1. bare Ru(0001) surface, reaction [C5H6O2]H* + Hf(NMe2)4 → [C5H6O2]Hf(NMe2)3* + HNMe2 (Hf(NMe2)4 = tetrakis(dimethylamido)hafnium) at a full inhibitor layer of acetylacetone (enol) (bound by Hacac → C5H7O2* + ½ H2; 2.5 per nm²), less one molecule per cell,, in-plane cell area 1.57 nm²: optB88-vdW//r2SCAN+rVV10 (remark: not checked against measurements; the separated products may be too high) overall reaction energy, separated reactants to separated products -1.58 eV
2. rutile TiO2–HfO2 with (100) superlattice ordering, cation planes per layer: 3/1, stress: 0, space group: P2, axes: ideal rutile: PBEsol (remark: the same calculation in PBEsol on the r2SCAN+rVV10 structure missed its lab check) high-frequency dielectric constant along a 6.36, ε^∞_bb 6.44, ε∞ along c 7.06